One impact of a neutral 25 eV He atom on bare W(100) (incident along the normal, on a line that passes 1.86 Å from W at the top and 1.99 Å from W at the top, slab at 0 K, depths below the host's highest atom, negative above it) was studied in r2SCAN molecular dynamics (remark: one trajectory, not a mean), where its change in potential energy ΔU at t = 456.3 fs equals 12.50 eV.

O3 adsorbed on Ir(111) precovered with 2.9 PF3 per nm² (1.03 nm² cell) was studied in RPBE//rev-vdW-DF2 (remark: the same calculation in rev-vdW-DF2 missed its lab check on clean surfaces; a stray imaginary mode, so a lower structure may lie near; an adsorbed state may be short-lived; it may split as it lands), where its adsorbate binding energy (negative = attractive) equals -1.59 eV and its change in adsorption energy relative to the clean surface (positive = weaker binding) equals 0.16 eV.

Within HSE06 hybrid DFT, a substitutional Fe impurity at the Y site (FeY) in C-type Y2O3 (charge +1, spin 2, on the Y site with 6 O at a mean 2.28 Å, about Ci symmetry, nucleus: Y with 6 O at 2.23 to 2.33 Å, 4.01 Å from the atom with the most spin, mean of 2 alike) is found to have a net unpaired spin inside the atomic Voronoi polyhedron of 0.002 electrons, a PAW-sphere p spin population of the atom of 0.002 electrons, an integrated d spin density inside the atomic PAW sphere of 0.002 electrons and an atomic f spin population ρf (PAW sphere) of 0.001 electrons.

A Si atom (bonded to 4 O) of intact adsorbed Si(OEt)4 on bare Ge(100) in the p(2×2) buckled-dimer reconstruction (coverage 0.78 × 10¹⁴ cm⁻²) was studied in HSE06 ΔSCF on r2SCAN+rVV10 geometries (remark: not checked against measurements), where its core-level Si 2p3/2 binding-energy shift (relative to Si bonded to 4 O in gaseous Si(OEt)4) equals 0.30 eV.

An O atom (bonded to 2 In, 1 Ga and 1 Zn; to 1 In, 1 Ga and 1 Zn without the defect; 3.89 Å from the defect) at interstitial H (charge -1; as a hydroxyl; nearest metals Zn at 2.4 Å, Zn at 2.5 Å, Ga at 2.5 Å, In at 2.8 Å and Ga at 3.0 Å) in amorphous indium gallium zinc oxide with an atomic ratio of In:Ga:Zn = 2:1:3 was studied in HSE06 on r2SCAN geometries (remark: such values missed their lab check; a learned potential made the glass; metals trap two of the electrons, and in HSE06 such forms are almost never as stable as charge +1; includes a lasting rearrangement of the glass), where its electric quadrupole coupling constant C_Q of the O-17 nucleus equals 2.54 MHz.

Within rev-vdW-DF2, Rh(CH3)(CO)2/Rh(100) (remark: this method missed its lab check) is found to have a ΔEf [Rh(s), CH4(g), H2O(g), H2(g) reference] of 2.51 eV.

gaseous Zr(NCO)(NMe2)3 (name: tris(dimethylamido)(isocyanato)zirconium) was studied in binary-encounter-Bethe (BEB) theory on Hartree-Fock orbitals with an ωB97M-V threshold (remark: not checked against measurements), where its peak electron-impact TICS equals 31.5 Å² and its electron energy at the peak of the ionisation cross section equals 78 eV.

the reaction Al(CH3CH(CH2)CH3)3* → Al(CH3CH(CH2)CH3)2* + CH3CH(CH2)CH3* on Al/Ni-terminated NiAl(110) precovered with 7.3 CO per nm² (1.64 nm² cell) was studied in harmonic transition-state theory on r2SCAN+rVV10//rev-vdW-DF2 (remark: the same calculation in rev-vdW-DF2 missed its lab check on clean surfaces' barriers; the barrier may be far too high, as the top wasn't joined to the reactant; any barrier to entering the layer is left out; no saddle, as the path falls straight to the products; may be too fast, as any rise to the separated fragments isn't counted), where its log10 of the probability of reaction per impinging gas molecule at 300 °C, provided the layer does not block it equals -8.1.

Within DFT-LDA, (Ca, Ti)-codoped w-AlN with Ca on 8.33% and Ti on 8.33% of cation sites (biaxially strained (+2%) (0001) film, single Al40Ca4Ti4N48 SQS, coherent polarization reversal through the layered hexagonal phase) (remark: not checked against measurements) is found to have an activation barrier for ferroelectric switching of 189.1 meV per formula unit, a reaction energy of polarization switching, E_final − E_initial, without dopant rearrangement of 14.5 meV per formula unit and a half the switched polarization along c of 116.1 μC cm⁻².

The band of the antisymmetric C-H stretch of CH3 bonded to N (the lower in wavenumber of 2 such; 2 modes per cell) at the reacting site before the step O-H* + (O)2Hf(C5H5)(NMe2)* → (O)3Hf(C5H5)* + HNMe2 (earlier: HfCp(NMe2)3 binds at O-H and loses NMe2 as HNMe2, then the grafted group loses NMe2 as HNMe2 to another O-H) on a-SiO2 with 4.1 surface OH sites per nm² (in-plane cell area of 1.5 nm²) was studied in r2SCAN+rVV10 (remark: such values missed their lab check in r2SCAN+rVV10; one small patch, and a learned potential made the glass), where its harmonic wavenumber of the lowest mode in the band equals 3008 1/cm, its upper end of the band's harmonic frequency range equals 3016 1/cm, its harmonic IR band position for out-of-plane polarization equals 3009 1/cm and its harmonic vibrational frequency (E ∥ surface) equals 3014 1/cm.

Within r2SCAN+rVV10, a vacuum-separated HfO2 (001) slab containing 6 cation planes and constructed from the antipolar orthorhombic structure (space group Pbca) (indices referred to a 10.0 × 5.2 × 5.0 Å cell, clean surfaces, 2 Al substituting for Hf and 1 O vacancy per 52 Å² surface cell, dopants in the second cation layer from the surface) (remark: not checked against measurements; includes a move of the O vacancy to the surface) is found to have an E_sol(Al) w.r.t. α-Al₂O₃ and monoclinic HfO2 of 0.543 eV per Al and a doping-induced change in the vacuum level difference (dopant-side surface minus opposite surface) of 1.08 eV.

Within binary-encounter-Bethe (BEB) theory on G0W0 levels//ωB97X-D3(BJ), gaseous InMe(SMe) (name: (methanethiolato)(methyl)indium) (remark: not checked against measurements) is found to have an electron-impact TICS at 8 eV of 0.107 Å², an electron-impact TICS at 10 eV of 0.842 Å², an electron-impact TICS at 12 eV of 2.00 Å², an electron-impact TICS at 15 eV of 4.00 Å², an electron-impact TICS at 20 eV of 7.50 Å² and an electron-impact TICS at 30 eV of 12.0 Å².

zinc blende ZnO with S on 8.33% of the anion sites (stress-free, Zn48O44S4 cell) was studied in r2SCAN+rVV10 (remark: not checked against measurements), where its a-axis length equals 4.603 Å.

The reaction O(surface) + Cl2(g) → 2 Cl(surface) + 1/2 O2(g) on initially clean α-MoO3(010) surface with 3.1 O atoms per nm² each replaced by 2 Cl (surface area of 1.29 nm² per cell) was studied in HSE06//r2SCAN+rVV10 (remark: not checked against measurements; a rebuilt layer, which a real surface needn't reach; the slab may be too thin), where its integral reaction energy at this coverage, averaged from zero coverage equals 0.68 eV.

Within HSE06 on r2SCAN geometries, an O atom (bonded to 2 In and 2 Zn; 3.60 Å from the defect) at interstitial H (charge +1; as a hydroxyl; nearest metals Ga at 2.6 Å, In at 2.7 Å, In at 2.8 Å, In at 2.9 Å and Zn at 3.3 Å) in amorphous indium gallium zinc oxide with an atomic ratio of In:Ga:Zn = 5:1:6 (remark: such values missed their lab check; a learned potential made the glass; the sign means little, as η is near 1) is found to have an electric quadrupole coupling constant C_Q of the O-17 nucleus of -2.98 MHz.

The reaction O-H* + O-Ta(NMe2)4* → (O)2Ta(NMe2)3* + HNMe2 (later ligand exchange; following O-H* + Ta(NMe2)5 → O-Ta(NMe2)4* + HNMe2; the grafted Ta is bonded to two O and one OH of the surface) on hydroxylated monoclinic HfO2(001), with 7.6 bridging OH per nm² (1.06 nm² cell) was studied in transition-state theory on rev-vdW-DF2//r2SCAN+rVV10 (remark: r2SCAN+rVV10 missed its lab check on barriers; a higher saddle may lie on the way), where its decadic logarithm of the unimolecular rate constant in s⁻¹ for barrier crossing at 100 °C equals 11.0, its decadic logarithm of the unimolecular rate constant in s⁻¹ for barrier crossing at 200 °C equals 11.5, its decadic logarithm of the unimolecular rate constant in s⁻¹ for barrier crossing at 300 °C equals 11.9 and its decadic logarithm of the unimolecular rate constant in s⁻¹ for barrier crossing at 400 °C equals 12.1.

Within a mean-field microkinetic model on RPBE//rev-vdW-DF2 (worse than guessing on published processes), atomic layer deposition (thermal) of copper on Cu(111) from Cu(hfac)2 and then HCOOH (doses: 10 Pa for 2 s then 100 Pa for 10 s, with 5 s purges, hfac: hexafluoroacetylacetonate) (remark: this model missed its lab check; the precursor already loosens a ligand as it lands; the model has no sink for the precursor's carbon, so any that stays limits growth; no growth of Cu; that may be false, as this functional puts deposition too far uphill) is found to have a net Cu loading per cycle at T = 100 °C of 0.00 atoms/nm², a net Cu loading per cycle at T = 200 °C of 0.00 atoms/nm², a net Cu loading per cycle at T = 300 °C of 0.00 atoms/nm² and a net Cu loading per cycle at T = 400 °C of 0.00 atoms/nm².

Within r2SCAN meta-GGA, V_O near the interface of orthorhombic HfO2 with its (100) face on amorphous SiO2 (5.7 Å from interface 2 on the orthorhombic HfO2 side, site coordinated by 3 Hf) (remark: one site in one model; shallow levels aren't counted; a nearby site is lower; a lower state of another sort isn't counted) is found to have a preferred charge state with EF at the top of the valence band of orthorhombic HfO2 of 2 e and a stable charge state with the Fermi level at the CBM of orthorhombic HfO2 of -2 e.

Within r2SCAN with a full core hole, an O atom (neighbours In at 2.10 Å (which has 5 O), In at 2.13 Å (6 O), In at 2.17 Å (6 O), In at 2.55 Å (6 O)) in amorphous indium gallium zinc oxide with an atomic ratio of In:Ga:Zn = 5:1:3 (quenched structure 5, no defects, broadening of 1 eV, energy axis shifted so the ZnO peak matches experiment) (remark: such values missed their lab check; a learned potential made the glass) is found to have an O K-edge absorption onset at a cross section of 0.25 Mb of 531.20 eV, an intensity-weighted mean energy of the O K-edge absorption (528–548 eV) of 538.20 eV, a X-ray absorption peak energy Ep (O K edge, 1st of 3 peaks) of 533.1 eV, an energy position of oxygen K-edge XANES peak 2 of 3 of 539.0 eV and a position of the 3rd of 3 oxygen K-edge X-ray absorption peaks of 544.0 eV.

Within r2SCAN+rVV10//rev-vdW-DF2, TiI4 adsorbed on the CH3CH(CH2)CH3-precovered Al-terminated Al3Ti(110) surface (3.6 CH3CH(CH2)CH3/nm²) (in-plane cell area 1.4 nm²) (remark: a rough estimate, and no saddle; the path's top lies elsewhere) is found to have a barrier to passage of the molecule through the surface layer, measured from the gas phase of 0.95 eV.

Within HSE06 on r2SCAN+rVV10 geometries, Y-doped tetragonal (P42/nmc) HfO2 with Y on 6.25% of cation sites and compensating vacancies on 1.56% of O sites (film constrained in plane to the (111) net of the polar phase, biaxially strained by +1%, own lowest-energy orientation, alloy modeled by one Hf30Y2O63 SQS) (remark: not checked against measurements; the tetragonal cell is distorted, and is tetragonal only on average) is found to have a highest occupied energy level vs. that of the ferroelectric Pca2_1 film, aligned on the anions of -0.03 eV and a conduction band edge relative to that of the polar Pca21 film, with levels aligned at the anions of 1.05 eV.

Within optB86b-vdW on r2SCAN geometries, Zr migration by the vacancy mechanism in TiSi2 (Cmcm) (on Ti's site, paired with a vacancy of Ti, axes a < c < b) (remark: not checked against measurements; an upper bound; activation energies built on it missed their lab check) is found to have a migration energy along [001] of 5.35 eV, an upper bound on the migration barrier within the (010) plane of 6.00 eV, an upper bound on the barrier to 3D long-range migration, Em of 7.09 eV and a highest transition-state energy among the impurity hops, referenced to the ground-state impurity–vacancy complex of 4.06 eV.

Within harmonic transition-state theory on rev-vdW-DF2, (CH3)2NNH2(ads) → CH3N(CH2)NH2(ads) + H(ads) on chd-precovered (1.9 nm⁻²) Ru(0001) (1.59 nm² cell, chd: 1,3-cyclohexadiene) (remark: this method missed its lab check on clean surfaces' barriers; may be too fast, as any rise to the separated fragments isn't counted) is found to have a log10 of the forward rate constant in s⁻¹ at 200 °C of 8.1, a log10 of the forward rate constant in s⁻¹ at 300 °C of 8.9 and a log10 of the forward rate constant in s⁻¹ at 400 °C of 9.5.

Within HSE06 on r2SCAN geometries, an O atom (bonded to 3 Ga; 2.97 Å from the defect) at an O vacancy (charge 0; the missing O was bonded to 3 Ga; nearest metals Ga at 1.6 Å, Ga at 1.6 Å, Ga at 2.7 Å, Ga at 3.1 Å and Ga at 3.6 Å) in amorphous Ga2O3 (remark: such values missed their lab check; a learned potential made the glass) is found to have an electric quadrupole coupling constant C_Q of the O-17 nucleus of 5.33 MHz.